Cu at the symmetric Σ5 (310)[001] tilt GB in W (bcc), 1.26 solute atoms per nm² | r²SCAN (remark: this method missed its lab check) | segregation energy from its most stable site in bulk W (negative if bound) (most stable site): -0.75 eV